We ran PET-OMat-S (machine-learned potential) on HfTaV4 (F-43m) and found that its V/N is 15.7 Å^3/atom.
We ran PBEsol on La2Cu3Si (Pmm2) and found that its bulk resistivity at room temperature is 52.4 micro-ohm cm.
When TlGeSbCl6 (P312) is calculated with OFR2, the directionally averaged hole effective mass (harmonic mean) is 0.688 m_e.
We ran PET-MAD-S 1.6 (machine-learned potential) on Cd6SeTe3S2 (C2) (remark: without LO-TO splitting) and found that its highest optical phonon frequency at Γ is 215 1/cm.